Computed values

We ran rev-vdW-DF2 on Sb6S4Se2Te3 [Cm] and found that its lattice constant a is 21.20 Å, its lattice constant b is 4.080 Å, its lattice constant c is 9.980 Å, its density is 5.559 g/cm³, its mean distance to the nearest neighbour is 2.818 Å and its β of the conventional cell is 104.4 °.

We ran r2SCAN+rVV10 on CdGeSe [P3m1] and found that its reflectance at 589 nm is 69.70 %, its refractive index at 589 nm is 3.045, its extinction coefficient at 589 nm is 4.882, its refractive index at 193 nm is 0.908 and its extinction coefficient at 193 nm is 1.832.

We ran r2SCAN meta-GGA on Cs₄CdAs₂ [R3̄m] and found that its bulk modulus is 12 GPa.

Experiment gives unstrained Fe3Ge (cubic L1_2 (ε1), Pm-3m) a saturation moment per atom of 1.65 μB (0 K). We ran DFT-LDA on L12 Fe₃Ge ((001) in-plane biaxial strain of +2%) and found that its magnetic moment is 1.6 μB/atom.

When Zr₄Mo₃ [C2/m] is calculated with r2SCAN meta-GGA, the mean distance from the Zr site to its 14 nearest neighbours is 3.131 Å.

When Sc₃IrO₆ [R3̄] ((0001) in-plane biaxial strain of +1%) is calculated with r2SCAN meta-GGA, the calculated smallest direct gap is 2.433 eV.

We ran rev-vdW-DF2 on 4H-SnS2 [P63mc] (at 2 GPa) and found that its median energy of the optical transitions is 4.691 eV.

When LaGeNbO₆ [P3̄1c] is calculated with r2SCAN meta-GGA (remark: doubtful), the hole mass (harmonic mean over directions) is 1.934 m_e.

We ran HSE06 hybrid DFT on AuGaSe₂ [R3̄m] (remark: doubtful) and found that its hole mass (harmonic mean over directions) is 0.445 m_e.

Measurements on Fe3Al0.5Si0.5 (alloy) find a saturation moment per atom of 1.38 μB (10 K, spontaneous magnetisation, vibrating sample magnetometer). We ran LAK on Fe₆AlSi [P4/mmm] and found that its magnetic moment is 1.9 μB/atom.

When ScHfGa [P4/nmm] is calculated with PET-MAD-S 1.6 (machine-learned potential) (remark: without LO-TO splitting), the highest zone-center phonon is 203 cm-1.

When Sc₂Cr₂CSi₂ [C2/m] is calculated with mBEEF, the density of states within about 0.2 eV of the Fermi level is 0.336 states/eV per atom.

When Hf6VSb2 [P-62m] is calculated with BEEF-vdW, the density of states within about 0.2 eV of the Fermi level is 0.809 states/eV per atom.

When AuNi₂Sn₃ [P6₃/mmc] is calculated with WC, the density of states within about 0.4 eV of the Fermi level is 0.451 states/eV per atom.

We ran PBEsol+SOC on YCo2Si2 [I4/mmm] and found that its density of states within about 0.4 eV of the Fermi level is 0.616 states/eV per atom.

We ran SCAN0 on C₇H₇NO₃S [P1̄] (under 4 GPa) and found that its calculated smallest direct gap is 3.663 eV.

When K2LiAg3V2O8 [P-4] (+2% biaxial strain in the (001) plane) is calculated with LC-ωPBE, the calculated smallest direct gap is 8.373 eV.

When Pd₂Cu₂Ag₃ [Cm] ((010) in-plane biaxial strain of +2%) is calculated with DFT-LDA, the density of states within about 0.2 eV of the Fermi level is 0.307 states/eV per atom.

We ran OFR2 on HfSb₂ [Pnma] and found that its density of states within about 0.4 eV of the Fermi level is 0.228 states/eV per atom.

We ran r2SCAN meta-GGA on ordered MgS₀.₂Se₀.₂Te₀.₆ [R3m] (ε_[11̄00] = -2.4%, uniaxial) and found that its electron effective mass is 0.24 m_e.

When TaMnPd6 [P4/mmm] (at 10 GPa) is calculated with HSE06 hybrid DFT, the bulk modulus is 231 GPa.

When Mn₂Fe₅Pt [P4mm] is calculated with WC (remark: doubtful: it includes the strain energy of another functional's geometry), the formation energy is 0.0 eV/atom.

We ran rVV10 on C₆H₈I₄Hg₂N₂ [P1̄] (under 2 GPa) and found that its volume is 16 Å³/atom.

When Ti₄CoCu₈Al₃ [P4/mmm] ((001) in-plane biaxial strain of -1.6%) is calculated with EAM (force field) (remark: doubtful: it relaxed to a cell whose proportions differ from the given one's by over 8%), the energy relative to the unstrained cell is 0.594 meV/atom and the mean in-plane stress, positive in tension is -0.381 GPa.

When V₆RuPd [Pm3̄] is calculated with r2SCAN+rVV10, the density of states within about 0.2 eV of the Fermi level is 0.765 states/eV per atom.

We ran DFT (PBEsol) on MgMnTeO₆ [P312] (remark: not the ground state) and found that its formation energy is -1.8 eV/atom.

We ran HSE06 hybrid DFT on InGaNSb [P3m1] (remark: doubtful: it includes the strain energy of another functional's geometry) and found that its formation energy is 0.1 eV/atom.

We ran r2SCAN meta-GGA on Ta₆Al₇ [R3̄m] and found that its volume is 16 Å³/atom.

As measured, unstrained Cu2HgSnS4 (tetragonal, I-42m) has a = 5.566 Å and a density of 5.66 g/cm³ (X-ray density). We ran r2SCAN meta-GGA on stannite Cu₂HgSnS₄ ((001) in-plane biaxial strain of -2%) and found that its lattice constant a is 5.477 Å, its lattice constant c is 11.22 Å, its density is 5.669 g/cm³, its mean distance to the nearest neighbour is 2.345 Å, its shortest distance from Sn to its first shell of neighbours is 2.438 Å and its longest distance from Sn to its first shell of neighbours is 2.438 Å.

When LaHfSbO₆ [P312] is calculated with LAK, the hole mass (harmonic mean over directions) is 3.425 m_e and the median energy of the optical transitions is 9.573 eV.

When InTaF₆ [R3̄] is calculated with DFT (PBEsol) (remark: without LO-TO splitting), the highest zone-center phonon is 672 cm-1.

When Ru₄AgPt₃Al₈ [I4/mmm] is calculated with DFT (PBEsol), the density of states within about 0.4 eV of the Fermi level is 0.308 states/eV per atom.